Simulation summary

According to r2SCAN meta-GGA, boron in platinum at 700 K has a ΔE_seg (deepest site) of -1.16 eV and a solute relaxation volume of 9.26 Å^3.